Calculated properties

tetragonal Rb2SeBr4 in I4/mmm; PBEsol+D3(BJ); calculated minimum direct band gap: 1.753 eV
trigonal molybdenum chloride (MoCl6) in P-31m, at p = 1.5 GPa; HSE06+D3; calculated minimum direct band gap: 1.818 eV
GaBr2I in P-1, at 4 GPa; DD-r2SCANH; calculated minimum direct band gap: 4.443 eV
InAlBAs3 in Pmn21, on the lattice of InAlBP3; B1WC; calculated minimum direct band gap: 0.883 eV
trigonal indium gallium phosphide (InGa3P4) in P3m1, biaxially strained by -1.2% in the (10-10) plane; r2SCAN0; calculated minimum direct band gap: 2.484 eV; E(ε) − E(0): 3.723 meV per atom; average in-plane stress (tensile positive): -2.363 GPa
rhombohedral Sb4SeTe5 in R-3m; r2SCAN+rVV10; calculated minimum direct band gap: 0.209 eV
rhombohedral titanium platinum nickel germanide (Ti4Pt3NiGe4) in R3m; hybrid DFT (HSE06); calculated minimum direct band gap: 1.687 eV
Cs2TeO4 in I4/mmm; hybrid DFT (HSE06); calculated minimum direct band gap: 3.432 eV